Computed values

Crystal & Symmetry & Functional & Remark & Energy of formation [eV per atom] \\
\hline
BaMgZn5P2 & P4/mmm & r2SCAN meta-GGA & doubtful: it includes the strain energy of another functional's geometry & -0.35 \\
TiPt2S2Se4 & P3m1 & r2SCAN+rVV10 & doubtful: it includes the strain energy of another functional's geometry & -0.77 \\
Ca2USb2O10 & C2/m & HSE06 hybrid DFT & - & -2.31 \\
Rh-Ni-Au-Zn compound Rh4NiAuZn6 & I4/mmm & r2SCAN meta-GGA & - & -0.38 \\